Computed values

Compound & Space group & System & Method & Remark & Result & experiment \\
\hline
Co-Cu-Al compound CoCu3Al3 & R3m & - & MACE-MPA-0 (machine-learned potential) & - & lowest optical phonon at the zone centre (negative if imaginary) 57.68 cm⁻¹ & - \\
lead titanium tin oxide (Pb3Ti2SnO9) & P4/mmm & - & r2SCAN & - & formation energy -2.23 eV/atom & - \\
tantalum tungsten molybdenum arsenide (TaWMo2As4) & Pmm2 & - & PET-MAD-S 1.6 (machine-learned potential) & - & formation energy -0.24 eV/atom & - \\
tantalum molybdenum nitride (TaMoN2) & Imm2 & - & MACE-MPA-0 (machine-learned potential) & - & shear modulus (Hill average) 160.4 GPa; Young's modulus (Hill average) 423.6 GPa; Poisson's ratio (Hill average) 0.321; longitudinal speed of sound in a polycrystal 7.097 km/s; transverse speed of sound in a polycrystal 3.644 km/s; elastic Debye temperature 555.2 K & - \\
ScLaBiTiO6 & R3 & - & CHGNet 0.3.0 (machine-learned potential) & - & elastic constant C44 35.15 GPa; Poisson's ratio (Hill average) 0.337; longitudinal speed of sound in a polycrystal 4.542 km/s; transverse speed of sound in a polycrystal 2.254 km/s; elastic Debye temperature 316.5 K & - \\
indium scandium aluminum nitride (InSc2AlN4) & P-4m2 & - & LDA & - & calculated band gap 1.91 eV & - \\
Cd3SSe2 & Cm & under uniaxial strain of -0.5% in the [001] direction & PBEsol & - & mean electron effective mass 0.07 m_e & - \\
P & - & atomically thin sheet & PBEsol & without LO-TO splitting & highest zone-center phonon frequency 543 cm-1 & - \\
manganese sulfide (MnS) & Cmc2_1 & - & revPBE & - & largest spin moment on one atom 3.974 μB & MnS (α, Fm-3m): ordered moment = 5 μB (for Mn, 4.2 K) \\
Pb4S2SeTe & Pmm2 & under 1 GPa pressure & PBE0@PBE & - & calculated band gap 1.03 eV & - \\
gamma-TeO2 & P2_12_12_1 & under uniaxial strain of +0.8% in the [100] direction & PET-OMAD-S+D3(BJ) (machine-learned potential) & doubtful: it relaxed to a cell whose proportions differ from the given one's by over 8% & energy relative to the unstrained cell 0.603 meV/atom; uniaxial stress, positive in tension 1.723 GPa & - \\
WCrGe2Si2 & Amm2 & (100) in-plane biaxial strain of +1% & LDA & - & calculated band gap 0.00 eV & - \\
tantalum vanadium selenide (TaVSe5) & I4mm & under 3 GPa pressure & PBE & - & change in volume -7.777 % & - \\
Cs2BrI & P4/mmm & - & r2SCAN & - & mean electron effective mass 0.32 m_e & - \\
hafnium titanium vanadium nitride (HfTiVN3) & P3m1 & (11-20) in-plane biaxial strain of +0.8% & PBE & doubtful & calculated band gap 0.00 eV & - \\
cubic perovskite BiAlO3 & Pm-3m & - & PBEsol & - & lattice constant a 3.761 Å; density 8.864 g/cm³; mean distance to the nearest neighbour 2.036 Å & BiAlO3 (perovskite, R3c): density = 8.201 g/cm³ (from unit-cell volume) \\
MnP-type PdSi & - & (001) in-plane biaxial strain of -0.75% & PBE & - & longest distance from Si to its first shell of neighbours 2.750 Å; strain normal to the (001) plane 0.811 % & - \\
AsI3 & R-3 & - & LDA & - & calculated smallest direct gap 2.099 eV & - \\
Sn2GeSiO8 & Cmmm & - & PBE & without LO-TO splitting & highest zone-center phonon frequency 774 cm-1 & - \\
GaAl5P3As3 & Cm & - & PET-OMat-S (machine-learned potential) & - & formation energy -0.52 eV/atom & - \\
Fe-Pt-Co compound FePtCo & P3m1 & - & r2SCAN & - & calculated band gap 0.00 eV & - \\
Sr3Fe2O5Br2 & I4/mmm & uniaxial [001] strain of +2.25%, laterally clamped & PBE+D3(BJ) & - & mean distance to the nearest neighbour 2.311 Å; shortest distance from Sr to its first shell of neighbours 2.542 Å; longest distance from Sr to its first shell of neighbours 2.877 Å & - \\
ZrGeSi & P2 & under 8 GPa pressure & RPBE & - & calculated band gap 0.00 eV & - \\
calcium germanide (CaGe2) & Cmmm & - & PBE & - & volume 23.8 Å³/atom & - \\
Sn2Ge5Si & Pm & under uniaxial strain of +4.5% in the [100] direction & PBE+D3(BJ) & - & volume 26.3 Å³/atom & - \\
Nb2W2SSe7 & P3m1 & - & rev-vdW-DF2 & doubtful: it includes the strain energy of another functional's geometry & formation energy -0.74 eV/atom & - \\
manganese nickel oxide (MnNi7O12) & Im-3 & - & PBE+U & - & net magnetic moment 0.55 μB/atom & - \\
B3NP2 & Imm2 & (100) in-plane biaxial strain of +2% & PBEsol & - & longest distance from N to its first shell of neighbours 1.734 Å; strain normal to the (100) plane -0.478 % & - \\
titanium molybdenum nitride (TiMoN2) & P-3m1 & - & PBEsol & - & density of states within about 0.2 eV of the Fermi level 0.282 states/eV per atom; shear modulus (Hill average) 230.0 GPa; Young's modulus (Hill average) 561.6 GPa; elastic constant C11 561.5 GPa; elastic constant C12 196.7 GPa; elastic constant C13 183.4 GPa & - \\
scandium gallium aluminum nitride (Sc2GaAlN4) & P4mm & - & PBEsol & - & density 4.959 g/cm³; mean distance to the nearest neighbour 2.042 Å & - \\
Au-In compound Au3In4 & I4/mmm & - & PBEsol & - & density of states within about 0.2 eV of the Fermi level 0.293 states/eV per atom & - \\
Mg2SO & P4/mmm & +1% biaxial strain in the (001) plane & GW (G0W0 from PBE) & - & calculated smallest direct gap 4.612 eV & - \\